half-Heusler LiAuSb, (311)-oriented surface
functional: r²SCAN
specific surface energy: 0.73 J/m²

Ba3MgS3Cl2 [P63/mcm], (0001)-oriented surface
functional: r2SCAN+rVV10
specific surface energy: 0.40 J/m²

sodium fluoride (NaF) [P63/mmc], (10-11)-oriented surface
functional: r²SCAN
specific surface energy: 0.70 J/m²

CsLaRh4P4 [P4/mmm], (001)-oriented surface, terminated at a different atomic plane
functional: r²SCAN
specific surface energy: 0.62 J/m²

LaNi2Si2 [I4/mmm], (102)-oriented surface, spin-unpolarized
functional: r2SCAN+rVV10
specific surface energy: 1.61 J/m²

SrNi2Ge2 [I4/mmm], (112) surface, no spin
functional: GGA-PBE
specific surface energy: 1.00 J/m²

Zr11Te8 [P2/m], (001) surface
functional: r2SCAN+rVV10
specific surface energy: 0.48 J/m²

ThAuAl [P-62m], (20-21) surface
functional: r2SCAN+rVV10
specific surface energy: 1.52 J/m²